## PbOSe [P213]
DFT-PBEsol results
remark: without LO-TO splitting
highest Γ-point phonon frequency: 408 cm-1

## WMoS3Se [Cm], (100) plane strained biaxially by +3%, remaining dimensions unchanged
r²SCAN+rVV10 results
electron effective mass m*: 0.49 mₑ